Calculated properties

zinc-blende GaAs (F-43m), Se<sub>As</sub>–V<sub>Ga</sub>, charge 0, spin 1, about Cs symmetry, nucleus: As with 3 Ga at 2.44 to 2.47 Å, 3.63 Å from the atom with the most spin
functional: PBEsol on HSE06 geometries
remark: the ground state is unsure; the isotropic part lacks core polarization; in a test radical the isotropic part was over 25% off the all-electron value
⁷⁵As isotropic hyperfine coupling constant a<sub>iso</sub>: 121 MHz
axial component T of the As-75 hyperfine tensor (A∥ = a<sub>iso</sub> + 2T): 17.7 MHz